DFT results

When Y4Co4InGa (space group C2/m) is calculated with r2SCAN meta-GGA, the density is 6.627 g/cm³, the mean distance to the nearest neighbour is 2.600 Å, the lattice constant a is 9.544 Å, the lattice constant b is 5.358 Å, the lattice constant c is 8.498 Å and the β of the conventional cell is 116.5 °.
We ran HSE06 hybrid DFT on AlInPSb (space group Cm) and found that its density is 4.538 g/cm³, its mean distance to the nearest neighbour is 2.500 Å, its lattice constant a is 13.92 Å, its lattice constant b is 4.248 Å, its lattice constant c is 7.404 Å and its β of the conventional cell is 99.97 °.
We ran r2SCAN meta-GGA on KSrMg4 (space group F-43m) and found that its density is 1.914 g/cm³, its mean distance to the nearest neighbour is 3.431 Å, its lattice constant a is 9.193 Å and its mean distance from the K site to its 16 nearest neighbours is 3.855 Å.
We ran r2SCAN meta-GGA on NaMgAs (space group P-6m2) and found that its density is 2.623 g/cm³, its mean distance to the nearest neighbour is 2.833 Å, its lattice constant a is 4.384 Å, its lattice constant c is 4.649 Å and its mean distance from the Mg site to its 3 nearest neighbours is 2.531 Å.
We ran HSE06 hybrid DFT on SrCaO<sub>4</sub> (strontium calcium oxide) (space group P2/c, no. 13) and found that its density is 3.813 g/cm³, its mean distance to the nearest neighbour is 1.800 Å, its lattice constant a is 6.952 Å, its lattice constant b is 3.760 Å, its lattice constant c is 7.206 Å and its β of the conventional cell is 117.6 °.
When KRbNaBiF<sub>6</sub> (space group F-43m, no. 216) is calculated with HSE06 hybrid DFT, the density is 4.240 g/cm³, the mean distance to the nearest neighbour is 2.437 Å, the lattice constant a is 9.033 Å and the mean distance from the Bi site to its 6 nearest neighbours is 2.244 Å.
We ran r2SCAN meta-GGA on YGe<sub>2</sub> (yttrium germanide) (space group P6/mmm, no. 191) and found that its density is 6.019 g/cm³, its mean distance to the nearest neighbour is 2.742 Å, its lattice constant a is 4.361 Å, its lattice constant c is 3.922 Å and its mean distance from the Ge site to its 3 nearest neighbours is 2.518 Å. As measured, it has a = 3.935, c = 4.139 Å (AlB2 type).
We ran r2SCAN meta-GGA on GeSe<sub>2</sub> (germanium diselenide) (space group C222<sub>1</sub>, no. 20) and found that its density is 4.142 g/cm³, its mean distance to the nearest neighbour is 2.370 Å, its lattice constant a is 5.786 Å, its lattice constant b is 11.64 Å, its lattice constant c is 10.98 Å and its mean distance from the Ge site to its 4 nearest neighbours is 2.380 Å. Measurements on GeSe2 (orthorhombic) find a density of 4.345 g/cm³.
When Zn<sub>6</sub>Ta<sub>3</sub>VO<sub>16</sub> (zinc tantalum vanadium oxide) (space group Cm, no. 8) is calculated with HSE06 hybrid DFT, the density is 6.590 g/cm³, the mean distance to the nearest neighbour is 1.866 Å, the lattice constant a is 11.96 Å, the lattice constant b is 6.193 Å, the lattice constant c is 8.451 Å and the β of the conventional cell is 90.51 °.
When Fe<sub>3</sub>MgSn<sub>2</sub> intermetallic (space group P6/mmm, no. 191) is calculated with GGA-PBEsol, the density is 7.005 g/cm³, the mean distance to the nearest neighbour is 2.617 Å, the lattice constant a is 5.221 Å, the lattice constant c is 4.310 Å and the mean distance from the Mg site to its 6 nearest neighbours is 2.611 Å.
We ran r2SCAN meta-GGA on SrPt<sub>2</sub>ZnMg intermetallic (space group I-4m2, no. 119) and found that its density is 9.205 g/cm³, its mean distance to the nearest neighbour is 2.751 Å, its lattice constant a is 4.197 Å, its lattice constant c is 11.62 Å and its mean distance from the Mg site to its 8 nearest neighbours is 2.797 Å.
When LaCuGa<sub>6</sub> intermetallic (space group P4/mmm, no. 123) is calculated with r2SCAN meta-GGA, the density is 6.945 g/cm³, the mean distance to the nearest neighbour is 2.618 Å, the lattice constant a is 4.409 Å, the lattice constant c is 7.635 Å and the mean distance from the Cu site to its 8 nearest neighbours is 2.548 Å.
We ran r2SCAN meta-GGA on Hf<sub>3</sub>Au intermetallic (space group Pm-3n, no. 223) and found that its density is 15.11 g/cm³, its mean distance to the nearest neighbour is 2.800 Å, its lattice constant a is 5.440 Å and its mean distance from Hf to its 14 nearest neighbours is 3.161 Å.
We ran GGA-PBEsol on Cr3Co (space group Pmmm) and found that its density is 8.137 g/cm³, its mean distance to the nearest neighbour is 2.396 Å, its lattice constant a is 2.396 Å, its lattice constant b is 3.620 Å, its lattice constant c is 5.057 Å and its mean distance from the Cr site to its 12 nearest neighbours is 2.500 Å.
We ran r2SCAN meta-GGA on Sc<sub>2</sub>PS (space group P4/mmm, no. 123) and found that its density is 3.473 g/cm³, its mean distance to the nearest neighbour is 2.631 Å, its mean distance from S to its 6 nearest neighbours is 2.634 Å and its mean distance from P to its 6 nearest neighbours is 2.634 Å.
We ran r2SCAN meta-GGA on Ni<sub>3</sub>Zn<sub>2</sub>Al intermetallic (space group Cmmm, no. 65) and found that its density is 7.948 g/cm³, its mean distance to the nearest neighbour is 2.480 Å, its lattice constant a is 3.807 Å, its lattice constant b is 11.40 Å, its lattice constant c is 3.212 Å and its mean distance from the Ni site to its 8 nearest neighbours is 2.490 Å.